Within r2SCAN+U, Mn2FeOF5 [P-42_1m, no. 113] is found to have an energy above the lowest-energy combination of other phases of 27 meV atom⁻¹.